Calculations on the reaction cyclo[CCCH2CH2CHCHCH2CH2]* → cyclo[CCCH2CH2CHCHCH2CH]* + H* on Ru(0001) with optB88-vdW//rev-vdW-DF2 (remark: the same calculation in rev-vdW-DF2 missed its lab check) yield an activation energy from the adsorbed reactant of 0.44 eV. Calculations on the loss of one H atom from adsorbed SiH3Cl to the Mo(111) surface, leaving SiH2Cl* and H* with RPBE//rev-vdW-DF2 (remark: it probably has a faster way to split) yield an activation energy from the adsorbed reactant of 0.03 eV and a TS energy vs. gas-phase reactant of -1.12 eV. Calculations on RhCl(PF3)2* → RhCl(PF3)* + PF3* on C2H5-precovered Rh(111) (5.1 C2H5/nm²) (1.57 nm² surface supercell) with rev-vdW-DF2 (remark: this method missed its lab check on clean surfaces' barriers) yield an activation energy from the adsorbed reactant of 0.19 eV, a TS energy vs. gas-phase reactant of -1.65 eV and a coverage-induced shift of the transition-state energy from its clean-surface value, both relative to the gas phase of 1.55 eV.